First-principles data

Cd₂AsBr (P3m1), biaxial ε∥ = +0.5%, (0001) plane by PBE (remark: without LO-TO splitting) → highest zone-center phonon frequency 200 cm⁻¹
L11 NiCu (R3̄m), biaxial ε∥ = +2%, (0001) plane by PET-OMat-S (machine-learned potential) → volume 11.5 Å³ per atom
HfZrSnSiS₈ (Pmmm) by PBEsol → formation energy -0.87 eV per atom
Ti₂GaC MAX phase (P6₃/mmc), shear strain of +5.4% between the [0001] and [112̄0] directions by PBEsol → density of states within about 0.2 eV of the Fermi level 0.335 states/eV per atom, energy relative to the unstrained cell 13.68 meV/atom, shear stress 5.923 GPa
SnPbSSe (P3m1) by SevenNet-l3i5 (machine-learned potential) (remark: without LO-TO splitting) → highest zone-center phonon frequency 201 cm⁻¹
PtAu (R-3m) by PW91 → density of states within about 0.2 eV of the Fermi level 0.571 states/eV per atom, mean Fermi velocity 6.679 10⁵ m/s
ZnMn₂Se₄ (Fd3̄m), biaxial ε∥ = -0.5%, (001) plane by PBEsol → volume 20.3 Å³ per atom
ordered Sn₀.₂₅Si₀.₂₅Ge₀.₅ (R3m), +1% (101̄0) biaxial strain, out-of-plane dimension fixed by PBEsol → density of states within about 0.2 eV of the Fermi level 0.063 states/eV per atom, energy relative to the unstrained cell 2.143 meV/atom, mean in-plane stress, positive in tension 1.465 GPa